Simulation summary

RPBE//PBE0-D3(BJ) run on gas-phase reaction W2O4Cl4 → 2 WO2Cl2 (remark: not checked against measurements) finished: 298 K dissociation enthalpy = -8.0 kJ/mol
rev-vdW-DF2//PBE0-D3(BJ) run on gas-phase reaction Nb2I10 → 2 NbI5 (remark: not checked against measurements) finished: 298 K dissociation enthalpy = 50.0 kJ/mol
ωB97M-V//PBE0-D3(BJ) in PySCF run on gas-phase reaction B2H6 → 2 BH3 (remark: not checked against measurements) finished: heat of dissociation at 298 K = 165.2 kJ/mol
r²SCAN-D4//PBE0-D3(BJ) run on the gas-phase reaction [GaMe2Et]2 → 2 GaMe2Et finished: heat of dissociation at 298 K = 33.9 kJ/mol
r²SCAN-D4//PBE0-D3(BJ) run on gas-phase reaction [Mg(OH)2]2 → 2 Mg(OH)2 (remark: not checked against measurements) finished: heat of dissociation at 298 K = 290.7 kJ/mol
ωB97M-V//PBE0-D3(BJ) run on gas-phase reaction [Nb(OH)5]2 → 2 Nb(OH)5 (remark: not checked against measurements) finished: heat of dissociation at 298 K = 138.2 kJ/mol, reaction Gibbs free energy at 298 K and 1 bar = 66 kJ/mol, reaction Gibbs free energy at 500 K and 1 bar = 18 kJ/mol, reaction Gibbs free energy at 700 K and 1 bar = -30 kJ/mol
ωB97M(2)//PBE0-D3(BJ) run on gas-phase reaction [ScBr3]2 → 2 ScBr3 (remark: not checked against measurements) finished: heat of dissociation at 298 K = 200.6 kJ/mol
CCSD(T)//PBE0-D3(BJ) run on gas-phase reaction [AlMe2(NEt2)]2 → 2 AlMe2(NEt2) (remark: not checked against measurements) finished: heat of dissociation at 298 K = 231.3 kJ/mol